{"formula": "bulk SiGe (F-43m) in which 1.56% of the silicon sites are occupied by sulfur (impurity density 3.7×10²⁰ cm⁻³)", "case": "ordered alloy, periodic array of neutral dopants, at the undoped r2SCAN lattice, a competing form, site symmetry 3m", "xc": "r2SCAN meta-GGA", "remark": "not checked against measurements", "energy relative to the preferred form with site symmetry -43m [eV]": 0.21, "mean nearest-neighbor distance of S [Å]": 2.580, "shortest nearest-neighbor distance of S [Å]": 2.383, "longest nearest-neighbor distance of S [Å]": 3.170, "displacement of S from the lattice site [Å]": 0.98}